compound; system; theory; deformation energy of the surface [eV]; deformation energy of the adsorbate [eV]; interaction energy of the deformed adsorbate and surface [eV]; nonlocal dispersion term of the adsorption energy [eV]
Bi(OtBu)3 adsorbed on α-cristobalite SiO2(101) with 4.9 single silanols per nm²; coverage 0.61 per nm², intact; r2SCAN+rVV10; 0.42; 0.13; -2.20; -0.70